DFT results

Within r2SCAN molecular dynamics, the recoil ejection of Cl from the surface of chlorinated m-HfO2(-111) with 2.3 terminal Cl and 6.9 bridging Cl per nm² (PKA: Cl with 3 Cl–Hf bonds to the surface, depth from topmost atom: 0.47 Å, E_PKA = 5.999 eV, direction: outward normal, cell: 1.31 nm², temperature: 0 K, one trajectory) (remark: the fragment may still share charge with the slab where its flight was stopped) is found to have a maximum force opposing ejection of the Cl atom of 2.30 eV/Å, an outward z-displacement of Cl at max. force of 0.79 Å, a polar ejection angle θ as the Cl clears the surface of 14 degrees, a lateral kinetic energy of the Cl atom as it clears the surface of 0.08 eV, a total kinetic energy of the slab atoms at the moment the Cl comes clear of 0.33 eV and a displacement of the most displaced slab atom as the chlorine atom clears the surface of 0.68 Å.
Within r2SCAN-D4//ωB97X-D3(BJ), gas-phase ligand exchange between ReCl5 and SiH(CH3)3 to form ReHCl4 and SiCl(CH3)3 (remark: not checked against measurements; strong spin-orbit coupling is left out) is found to have a ΔrH(298 K) of -46.5 kJ/mol.
A Ga atom (bonded to 4 O; 3.36 Å from the defect) at an O vacancy holding two H (charge +2; as one H on metal and a hydroxyl; the missing O was bonded to 2 Ga and 1 Zn; nearest metals Ga at 1.8 Å, Ga at 1.9 Å, Zn at 2.6 Å, Zn at 3.2 Å and Ga at 3.4 Å) in amorphous In-Ga-Zn oxide (In:Ga:Zn = 1:3:6) was studied in r2SCAN meta-GGA (remark: not checked against measurements; a learned potential made the glass; without the cell's charged background, about 0.2 eV higher per unit of positive charge; with the core hole its sign may differ), where its Ga 1s binding energy shift in the initial-state approximation, relative to the Ga mean in the pristine film equals 0.69 eV and its initial-state contribution to the Ga 1s binding energy shift, referenced to the same atom with no defect present equals 0.15 eV.
Within PBEsol ΔSCF on r2SCAN+rVV10 geometries, a Cl atom (in ClH2Si; bonded to Si) of reacted SiH2Cl2 (split into ClH2Si (on O) and Cl (on Al)) on bare amorphous Al2O3 (coverage 0.90 per nm²) (remark: its lab check passed, but had no case like this; one small patch, and a learned potential made the glass; other products may be lower) is found to have a BE(Cl 2p3/2) relative to E_vac of the surface prior to adsorption (single-line experimental calibration) of 205.91 eV.